DFT results

At the r2SCAN+D3(BJ) level, Hf4Se5S3 [Pm, No. 6] shows a theoretical band gap of 0.80 eV. According to HSE, RbAgC2 [P42/mmc, No. 131] (using the CsAgC2 cell parameters) has a theoretical band gap of 3.93 eV. At the HSEsol level, molybdenite (MoS2) [P63/mmc, No. 194] (at p = 2 GPa) shows a theoretical band gap of 1.28 eV. At the PBEsol+SOC level, C14H26PdO6 [P-1, No. 2] shows a theoretical band gap of 2.41 eV. At the PBE0 level, Ag2Ga2STe3 [P1, No. 1] shows a theoretical band gap of 2.03 eV. According to HSE, BaGdGe2 [Cmcm] has a theoretical band gap of 0.00 eV. According to optB86b-vdW, a 2D form of VPtSe2Te2 has a theoretical band gap of 0.00 eV. At the TM level, LaCoH6 [R-3m] shows a theoretical band gap of 1.84 eV. According to CAM-B3LYP, BaLaNO [Pca21, No. 29] has a theoretical band gap of 4.85 eV. According to r2SCAN+SOC, L10 CoPt has a theoretical band gap of 0.00 eV. In the lab, CoPt (phase not stated) shows a band gap of 0 eV (metallic, no gap). At the r²SCAN level, Co2ScO6 [P-31m, No. 162] shows a theoretical band gap of 0.00 eV. According to r²SCAN, Cs4CdZnGe2 [C2/m, No. 12] (under biaxial strain of +3% in the (001) plane, other dimensions fixed) has a theoretical band gap of 0.61 eV. According to r²SCAN, Ti3Co3GeSi2 [P-6, No. 174] (+1.5% uniaxial deformation along [0001]) has a theoretical band gap of 0.00 eV. According to HSE, TaW3Cu2 [Cmmm] (-1.5% uniaxial strain along [010]) has a theoretical band gap of 0.00 eV. At the r²SCAN level, AgAlOSe [P4/nmm] shows a theoretical band gap of 0.00 eV. According to r²SCAN, FeSbO4 [I41md, No. 109] (biaxially strained by +1.2% in the (001) plane) has a theoretical band gap of 1.25 eV. At the HSEsol level, Cs2MgZnAg2S4 [C222, No. 21] shows a theoretical band gap of 3.13 eV. At the revTPSS level, CoRu3Cu4 [P4mm, No. 99] shows a theoretical band gap of 0.00 eV. At the HSE12s level, MgHfPtZn [F-43m, No. 216] shows a theoretical band gap of 0.00 eV. According to WC, Zr5Sb4 [P63/mcm, No. 193] has a theoretical band gap of 0.00 eV. At the r2SCAN50 level, Pb4STe3 [R3m, No. 160] shows a theoretical band gap of 2.76 eV. At the r²SCAN level, KYIn2Cl6 [R3, No. 146] (R3 configuration, 100% heteroatomic pairs) shows a theoretical band gap of 4.04 eV. According to B3PW91, BaBiCuTe3 [Cmcm, No. 63] (remark: doubtful: the step to a band edge, which was taken from another method's bands, may not hold here) has a theoretical band gap of 1.76 eV. At the GGA-PBEsol level, CuAgGa2S3Te [Cm, No. 8] shows a theoretical band gap of 0.16 eV.